Te3As4 (R-3m) / r²SCAN+D3(BJ) / lattice constant a 3.984 angstrom / c 39.17 angstrom
CuRb₅Sb₂ (R3̄m), substitutional europium on the rubidium site (next to 8 Rb and 6 Sb), site fraction 1/20 / DFT-PBEsol / lattice constant a 6.150 angstrom / c 28.87 angstrom / average bond length at the dopant site (14 nearest neighbors) 4.071 angstrom / relative change in volume per atom 2.011 %
Sn₄CoFe (I422) / DFT (r2SCAN) / lattice constant a 6.568 angstrom / c 5.307 angstrom
AuNi₃C (Pm3̄m), substitutional boron on the carbon site, site fraction 1/7 / DFT (r2SCAN) / lattice constant a 3.815 angstrom / average bond length at the dopant site (6 nearest neighbors) 1.951 angstrom / relative change in volume per atom 0.419 %
MgV2Cl6 (C2/m) / r²SCAN+D3(BJ) (remark: not the ground state) / lattice constant a 13.09 angstrom / lattice parameter b 3.618 angstrom / c 8.500 angstrom
Sn₅Ge₄Si (Cm), substitutional antimony on the tin site (site 5 of 5), 6.67% Sb doping / DFT (r2SCAN) / lattice constant a 14.28 angstrom / lattice parameter b 4.336 angstrom / c 10.59 angstrom / average bond length at the dopant site (4 nearest neighbors) 2.715 angstrom / relative change in volume per atom 1.096 %
SnSTe (R3m), substitutional hafnium on the tin site (3-fold site), site fraction 1/8 / DFT (r2SCAN) / lattice constant a 7.893 angstrom / c 19.23 angstrom / average bond length at the dopant site (3 nearest neighbors) 2.495 angstrom / relative change in volume per atom 0.144 %
InAg₂ (P6̄2m) / DFT (r2SCAN) / lattice constant a 8.086 angstrom / c 3.027 angstrom